{"formula": "TaRuCo2", "sg": "I4/mmm", "case": "+1.6% biaxial strain in the (001) plane", "xc": "LDA", "density of electronic states g(E) within roughly 0.2 eV on either side of the Fermi level [states/eV per atom]": 0.958, "mean Fermi velocity ⟨v_F⟩ [10⁵ m/s]": 2.668}
{"formula": "HgGeTe", "sg": "P3m1", "xc": "MS-PBEl", "density of electronic states g(E) within roughly 0.2 eV on either side of the Fermi level [states/eV per atom]": 0.251, "mean Fermi velocity ⟨v_F⟩ [10⁵ m/s]": 6.207}
{"formula": "CoPd2PtS6", "sg": "R-3", "case": "on the lattice of CoPd2PtSe6", "xc": "HSE", "density of electronic states g(E) within roughly 0.2 eV on either side of the Fermi level [states/eV per atom]": 0.377}
{"formula": "TiPdGeSi", "sg": "Pmn21", "xc": "GGA-PBEsol", "density of electronic states g(E) within roughly 0.2 eV on either side of the Fermi level [states/eV per atom]": 0.352}
{"formula": "Sc3Se2S", "sg": "Immm", "xc": "GGA-PBEsol", "density of electronic states g(E) within roughly 0.2 eV on either side of the Fermi level [states/eV per atom]": 0.523}
{"formula": "SbInPAs", "sg": "R3m", "xc": "HSE", "density of electronic states g(E) within roughly 0.2 eV on either side of the Fermi level [states/eV per atom]": 0.063}
{"formula": "Mn3Co3Ni2", "sg": "Immm", "case": "+1% biaxial strain in the (100) plane", "xc": "r²SCAN", "density of electronic states g(E) within roughly 0.2 eV on either side of the Fermi level [states/eV per atom]": 1.057, "degree of spin polarisation around E_F [%]": 6.81, "largest atomic spin magnetic moment [μ_B]": 3.178}
{"formula": "Ir2Co2PdAl5", "sg": "C2/m", "xc": "GGA-PBEsol", "density of electronic states g(E) within roughly 0.2 eV on either side of the Fermi level [states/eV per atom]": 0.413, "degree of spin polarisation around E_F [%]": 7.61, "largest atomic spin magnetic moment [μ_B]": 0.537}
{"formula": "BaAg2Ge2", "sg": "I4/mmm", "case": "+2.4% uniaxial strain along [100]", "xc": "HSE", "density of electronic states g(E) within roughly 0.2 eV on either side of the Fermi level [states/eV per atom]": 0.317}
{"formula": "BaIn6Al2", "sg": "P4/mmm", "xc": "LDA", "remark": "doubtful", "density of electronic states g(E) within roughly 0.2 eV on either side of the Fermi level [states/eV per atom]": 0.556}
{"formula": "ordered KRu2As1.5P0.5", "sg": "Amm2", "xc": "r²SCAN", "density of electronic states g(E) within roughly 0.2 eV on either side of the Fermi level [states/eV per atom]": 0.486}
{"formula": "Hf4CrC2N3", "sg": "I4mm", "case": "on the lattice of Ti4CrC2N3", "xc": "HSE", "density of electronic states g(E) within roughly 0.2 eV on either side of the Fermi level [states/eV per atom]": 0.183, "degree of spin polarisation around E_F [%]": 12.35, "largest atomic spin magnetic moment [μ_B]": 2.277}